First-principles data

compound; symmetry; theory; result
Mg3In; Fm-3m; DFT (PBE); ΔHf 0.0 eV per atom
Na2LiSb (sodium lithium antimonide); P6_3/mmc; HSE06 with spin-orbit coupling; "HSE06 band gap including spin–orbit coupling 1.13 eV; E_inv (HSE06, negative for inverted bands) 1.13 eV"
LuZrGe (lutetium zirconium germanide); P4/nmm; r2SCAN meta-GGA; ΔHf -0.8 eV per atom
Sr2Ag2I (strontium silver iodide); R-3m; r²SCAN+rVV10; "density 5.22 g/cm3; formation energy ΔEcp relative to the most competing phases 12 meV/atom; cohesive energy of the solid 3.09 eV per atom; DOS(EF) 0.54 per eV per atom"
Bi2O2(C4O4); C2/m; r²SCAN+rVV10; ΔHf -0.9 eV per atom
YCo2Ge2 (yttrium cobalt germanide); I4/mmm; DFT (PBEsol); "electrical resistivity due to phonon scattering at 300 K along the least resistive direction 11.02 micro-ohm cm; electrical resistivity anisotropy ratio (max/min) 2.13; resistivity of a square wire of width 8 nm at 300 K 19.7 micro-ohm cm"
BaTiN2 (barium titanium nitride); P4/nmm; r²SCAN+rVV10; ΔHf -1.6 eV per atom
CsBiO2 (cesium bismuth oxide); C2/c; HSE06 with spin-orbit coupling; "spin splitting at the bottom of the conduction band with the HSE06 hybrid functional 0.000 meV; Eg (HSE06+SOC) 3.35 eV; VB-edge spin splitting Δv from HSE06 0.000 meV; HSE06 conduction-band-edge Rashba constant 0.00 eV Å; Rashba spin-orbit coupling parameter at the top of the valence band in HSE06 0.00 eV Å; Eg^dir − Eg (HSE06+SOC) 0.02 eV"
Ta-Ga compound TaGa3; I4/mmm; DFT (PBE); total magnetic moment per atom 0.0 μB/atom
Sb2Si2O7; P-3m1; r²SCAN+rVV10; "density 3.60 g/cm3; formation energy ΔEcp relative to the most competing phases 136 meV/atom; cohesive energy of the solid 5.39 eV per atom"
Be2Al7C (beryllium aluminum carbide); P-3m1; r2SCAN meta-GGA; "solar absorptance αs (flat surface) 15 %; −ε1/ε2 at 633 nm 0.69; reflectivity at 633 nm 74 %; light transmittance τv of a layer of thickness 10 nm under daylight illumination 9 %; absolute reflectance anisotropy between polarizations at 633 nm 2 points"
SnBrF; P4/nmm; r²SCAN+rVV10; "density 5.66 g/cm3; formation energy ΔEcp relative to the most competing phases 37 meV/atom; cohesive energy of the solid 3.56 eV per atom"